Formula  System  Method  Remark  Result
2H-WSe2 (P63/mmc) with a substitutional Ta_W density of 5.0×10²⁰ cm⁻³ (3.12% of the W sublattice)  neutral impurities arranged periodically in the bulk layered host, at the pure host's r2SCAN+rVV10 lattice constants  r2SCAN+rVV10  not checked against measurements; rough, as the carriers share unlike valleys  direction-averaged linear strain of the lattice at zero stress -0.020 %; relative change in lattice parameter c on relaxing the cell -0.506 %; strain normal to the c axis if the cell were allowed to relax 0.223 %; Δa/a per unit doping concentration -0.40 Å3; computed strain-only band gap change ΔE_g on doping -0.026 eV
Be-substituted ZnO (P63mc, Zn-site dopant fraction 6.25%, dopant concentration 2.6×10²¹ cm⁻³)  periodic dopants in the neutral charge state, lattice vectors of the r2SCAN-relaxed undoped host  DFT (r2SCAN)  not checked against measurements  direction-averaged linear strain of the lattice at zero stress -0.987 %; relative change in lattice parameter c on relaxing the cell -0.935 %; strain normal to the c axis if the cell were allowed to relax -1.012 %; Δa/a per unit doping concentration -3.73 Å3; computed strain-only band gap change ΔE_g on doping 0.043 eV
InGaZnO4 (R3m) containing 3.1×10²¹ cm⁻³ of Si_In defects (25% of In sites)  crystal with separate Ga and Zn layers, periodically repeated neutral dopants, lattice parameters fixed at the undoped r2SCAN values  DFT (r2SCAN)  not checked against measurements  direction-averaged linear strain of the lattice at zero stress -1.024 %; relative change in lattice parameter c on relaxing the cell -0.522 %; strain normal to the c axis if the cell were allowed to relax -1.274 %; Δa/a per unit doping concentration -3.34 Å3; computed strain-only band gap change ΔE_g on doping 0.106 eV
Si (Fd-3m) with N on 0.781% of the Si sites (3.9×10²⁰ cm⁻³)  periodic array of neutral dopants, at the undoped r2SCAN lattice, site symmetry 3m  DFT (r2SCAN)  another form is close in energy, and other methods may prefer it  direction-averaged linear strain of the lattice at zero stress -0.229 %; Δa/a per unit doping concentration -5.91 Å3
F-43m InP host with magnesium incorporated at 1.56% of the indium lattice positions (3.1×10²⁰ cm⁻³)  periodically repeated neutral impurities, r2SCAN+rVV10 lattice of the pure host  DFT (r2SCAN)  not checked against measurements  direction-averaged linear strain of the lattice at zero stress -0.038 %; Δa/a per unit doping concentration -1.23 Å3; computed strain-only band gap change ΔE_g on doping 0.007 eV
In-doped Si (Fd-3m, 9.2×10²⁰ cm⁻³, 1.85 at.% substitutional In)  periodic dopants in the neutral charge state, lattice vectors of the r2SCAN-relaxed undoped host  DFT (r2SCAN)  -  direction-averaged linear strain of the lattice at zero stress 0.365 %; Δa/a per unit doping concentration 3.98 Å3
B-doped 3C-SiC (F-43m) with 3.12% of the C sites substituted (1.5×10²¹ cm⁻³)  periodic dopants in the neutral charge state, lattice vectors of the r2SCAN-relaxed undoped host  DFT (r2SCAN)  not checked against measurements  direction-averaged linear strain of the lattice at zero stress 0.246 %; Δa/a per unit doping concentration 1.63 Å3; computed strain-only band gap change ΔE_g on doping 0.005 eV
F-43m GaAs host with magnesium incorporated at 3.12% of the gallium lattice positions (6.9×10²⁰ cm⁻³)  periodic dopants in the neutral charge state, lattice vectors of the r2SCAN-relaxed undoped host  DFT (r2SCAN)  -  direction-averaged linear strain of the lattice at zero stress 0.155 %; Δa/a per unit doping concentration 2.26 Å3
GaN (P63mc) with Cd on 1.39% of the Ga sites (6.1×10²⁰ cm⁻³)  periodic array of neutral dopants, at the undoped r2SCAN lattice  DFT (r2SCAN)  not checked against measurements  direction-averaged linear strain of the lattice at zero stress 0.163 %; relative change in lattice parameter c on relaxing the cell 0.208 %; strain normal to the c axis if the cell were allowed to relax 0.141 %; Δa/a per unit doping concentration 2.67 Å3; computed strain-only band gap change ΔE_g on doping -0.035 eV
F-43m GaAs host with silicon incorporated at 3.12% of the gallium lattice positions (6.9×10²⁰ cm⁻³)  periodic dopants in the neutral charge state, lattice vectors of the r2SCAN-relaxed undoped host  DFT (r2SCAN)  rough, as the carriers share unlike valleys  direction-averaged linear strain of the lattice at zero stress 0.107 %; Δa/a per unit doping concentration 1.55 Å3
Ga-doped Si3Ge (P-4m2, 2.08% of Ge sites substituted, 2.5×10²⁰ cm⁻³)  atomically ordered alloy, neutral dopants on a regular lattice, r2SCAN cell of the dopant-free crystal  DFT (r2SCAN)  not checked against measurements  direction-averaged linear strain of the lattice at zero stress 0.004 %; relative change in lattice parameter c on relaxing the cell 0.047 %; strain normal to the c axis if the cell were allowed to relax -0.018 %; Δa/a per unit doping concentration 0.15 Å3; computed strain-only band gap change ΔE_g on doping -0.003 eV
InGaZnO4 (R3m) with Ta on 25% of the Ga sites (3.1×10²¹ cm⁻³)  crystal with Ga and Zn in separate layers, periodic array of neutral dopants, at the undoped r2SCAN lattice  DFT (r2SCAN)  not checked against measurements  direction-averaged linear strain of the lattice at zero stress 1.492 %; relative change in lattice parameter c on relaxing the cell 1.132 %; strain normal to the c axis if the cell were allowed to relax 1.673 %; Δa/a per unit doping concentration 4.87 Å3; computed strain-only band gap change ΔE_g on doping -0.164 eV
Ge (Fd-3m) with In on 0.463% of the Ge sites (2.0×10²⁰ cm⁻³)  periodic array of neutral dopants, at the undoped r2SCAN lattice  DFT (r2SCAN)  -  direction-averaged linear strain of the lattice at zero stress 0.073 %; Δa/a per unit doping concentration 3.61 Å3
3C polytype of SiC (F-43m) in which tin substitutes for 1.56% of the carbon atoms (7.6×10²⁰ dopants per cm³)  periodic dopants in the neutral charge state, lattice vectors of the r2SCAN-relaxed undoped host  DFT (r2SCAN)  not checked against measurements  direction-averaged linear strain of the lattice at zero stress 0.606 %; Δa/a per unit doping concentration 8.02 Å3; computed strain-only band gap change ΔE_g on doping 0.012 eV
F-43m GaAs host with oxygen incorporated at 3.7% of the arsenic lattice positions (8.1×10²⁰ cm⁻³)  periodic dopants in the neutral charge state, lattice vectors of the r2SCAN-relaxed undoped host  DFT (r2SCAN)  -  direction-averaged linear strain of the lattice at zero stress -0.531 %; Δa/a per unit doping concentration -6.52 Å3
InGaZnO4 (R3m) with W on 25% of the Zn sites (3.1×10²¹ cm⁻³)  crystal with Ga and Zn in separate layers, periodic array of neutral dopants, at the undoped r2SCAN lattice, site symmetry m  DFT (r2SCAN)  not checked against measurements; another form is close in energy, and other methods may prefer it  direction-averaged linear strain of the lattice at zero stress 0.948 %; relative change in lattice parameter c on relaxing the cell 0.902 %; strain normal to the c axis if the cell were allowed to relax 0.971 %; Δa/a per unit doping concentration 3.09 Å3; computed strain-only band gap change ΔE_g on doping -0.109 eV